Computed values

BeZnS₂ (P4̄m2), -1.5% uniaxial strain along [001] | DFT-HSE06 | theoretical band-gap energy: 4.16 eV